Formula & Case & Functional & Remark & Energy of the heaped or upright form less the flat-lying form [eV] \\
\hline
Sb4 cluster adsorbed on monolayer MoSe$_{2}$ & adsorption only, no surface reaction & DFT (PBEsol) & the same calculation in r2SCAN+rVV10 missed its lab check & -1.84 \\
Mn5 cluster adsorbed on monolayer MoTe$_{2}$ & adsorption only, no surface reaction & r²SCAN+rVV10 & this method missed its lab check; rests on an intact structure that is metastable against reacting with the surface; its magnetic state differs between methods; the flat form isn't level & -0.35 \\
Nb6 cluster on Ag(111) & adsorption only, no surface reaction & RPBE & the same calculation in r2SCAN+rVV10 missed its lab check & 0.04 \\
Sn_6 on W(110)-(2×1)-O (0.5 ML, threefold hollow sites) & adsorption only, no surface reaction & DFT (PBEsol) & the same calculation in r2SCAN+rVV10 missed its lab check; the flat form isn't level & 0.70 \\